DFT results

## the reaction BCl2* → BCl* + Cl* on Ru(0001) precovered with 23.6 B per nm², 1.02 nm² cell
harmonic transition-state theory on r²SCAN+rVV10//rev-vdW-DF2 results
remark: the same calculation in rev-vdW-DF2 missed its lab check on clean surfaces' barriers; the layer has a lower arrangement that the search missed; the barrier may be too high, as the path starts above the reactants' lowest state; the surface itself rearranges; the layer rearranges into a lower form than its reference; the search may have missed a lower arrangement of the layer
base-10 logarithm of the forward reaction rate constant in s⁻¹ at 200 °C: 6.1
base-10 logarithm of the forward reaction rate constant in s⁻¹ at 300 °C: 7.2
base-10 logarithm of the forward reaction rate constant in s⁻¹ at 400 °C: 8.0

## the reaction star-C4* → CCC* + C* on Ir(111), star-C4: three bare carbon atoms around a fourth
RPBE//rev-vdW-DF2 results
E_TS − E_IS, with the adsorbed reactant as initial state: 0.79 eV

## amorphous InGaZnO4 (a-InGaZnO4), O atom (bonded to 1 In, 1 Ga and 1 Zn at 1.84 to 2.16 Å), defect-free, quenched sample 3
r²SCAN results
remark: such values missed their lab check; a learned potential made the glass
nuclear quadrupole coupling constant C_Q of ¹⁷O: 5.49 MHz
η_Q: 0.71

## methylated a-SiO2 slab modeling SiOCH, bearing 2.8 Si-CH3 groups and 1.4 OH groups per nm², reaction MeSO3H → O3SMe* + H* (by O-H scission, opening one of the surface's Si-O bonds; MeSO3H = methanesulfonic acid), 1.45 nm² cell
ωB97M-V//r²SCAN+rVV10 results
remark: r2SCAN+rVV10 missed its lab check on barriers; one patch of a glass that a learned potential made; the slab may have a lower form
activation barrier from the adsorbed state: 1.47 eV
transition-state energy referenced to the reactants at infinite separation: 0.46 eV

## reaction W(CO)(NH3)(g) + e⁻ → W(NH3)⁺(g) + CO(g) + 2e⁻
ωB97M-V//ωB97X-D3(BJ) results
remark: not checked against measurements
thermochemical threshold E_th(0 K): 7.53 eV

## TS(BCl3 + Si2H6 → BCl2SiH3 + SiH3Cl, gas-phase silylation), singlet path
ωB97X-D3(BJ) results
imaginary frequency magnitude: 139 cm^-1
Cl–Si distance for the extra bond between the two reactants: 2.58 Å
Mayer bond order of the additional Cl–Si bond between the two reactants: 0.32
B–Si distance for the extra bond between the two reactants: 2.36 Å
Mayer bond order of the additional B–Si bond between the two reactants: 0.26
Hirshfeld partial charge summed over the first reactant's atoms: -0.15 e

## Ba2Bi3 [Immm], r2SCAN structure, axes a < b < c
LAK results
remark: without dispersion, so weakly bound layers or chains may lie too far apart
(ρ₀λ)_a, constant mean free path: 36.3 ×10⁻¹⁶ Ω m²
ρλ along the b axis at constant λ: 12.6 ×10⁻¹⁶ Ω m²
product of bulk resistivity and electron mean free path for current along c, with constant mean free path: 176 ×10⁻¹⁶ Ω m²
resistivity × mean free path (constant MFP, based on direction-averaged conductivity): 26.6 ×10⁻¹⁶ Ω m²

## Cu (111), bare, reaction MoCl5 → MoCl4* + Cl* at a full inhibitor layer of acetic acid (bound by AcOH → C2H3O2* + ½ H2; 6.7 per nm²), less one molecule per cell,, 1.48 nm² cell
optB88-vdW//r²SCAN+rVV10 results
remark: not checked against measurements; the inhibitors move aside, over an unknown barrier
reaction energy with the products still adsorbed, referenced to the separated reactants: -1.95 eV

## Si(110) surface with each topmost Si atom capped by one hydrogen atom, reaction AsH3 → AsH2* + H* (opening one of the surface's Si-Si bonds), 1.25 nm² cell
r²SCAN+rVV10 results
remark: not checked against measurements
reaction energy with the products still adsorbed, referenced to the separated reactants: 0.12 eV

## a free-standing (101) film of 8 cation layers cut from polar orthorhombic (Pca21) HfO2, polar axis c, with 3 H2O taken up on each face and 1 × (H⁺ taken off on the positive face and H⁺ added on the negative face) per 36 Å² cell
r²SCAN+rVV10 results
remark: not checked against measurements
Δd_1,2/d_bulk (cation layers counted from the positive-polarization face): -6.5 %
Δd_2,3/d_bulk (cation layers counted from the positive-polarization face): 2.5 %
Δd_3,4/d_bulk (cation layers counted from the positive-polarization face): 0.0 %
Δd_4,5/d_bulk (cation layers counted from the positive-polarization face): -0.4 %
Δd_5,6/d_bulk (cation layers counted from the positive-polarization face): 0.0 %
Δd_6,7/d_bulk (cation layers counted from the positive-polarization face): 0.4 %

## AlN, O in an interstitial position, charge -1, spin 1/2, about Cs symmetry, nucleus: Al with 4 N at 1.91 to 1.96 Å and 1 O at 1.95 Å, 1.91 Å from the atom with the most spin, mean of 2 alike
HSE results
remark: this charge is never the stable one; the isotropic part lacks core polarization
²⁷Al principal hyperfine constant A_ii (smallest in magnitude): -7.01 MHz
principal ²⁷Al hyperfine coupling of second-largest magnitude: -14.0 MHz
principal ²⁷Al hyperfine coupling of largest magnitude: -14.3 MHz

## solid Sc(C5Me5)2(CH2SiMe3) (CH2SiMe3 has SMILES C[Si](C)(C)[CH2-]), molecular crystal, space group P21/c, 4 formula units per primitive cell
PBE0-D4//rev-vdW-DF2 results
remark: the same calculation in rev-vdW-DF2 missed its lab check on differences between like compounds
electronic energy change on sublimation (no vibrational terms): 114.5 kJ mol⁻¹
Δ_subH at 298 K (approximated by static Δ_subE − 2RT): 109.6 kJ mol⁻¹
D4 term of the sublimation energy excluding zero-point and thermal effects: 134.5 kJ mol⁻¹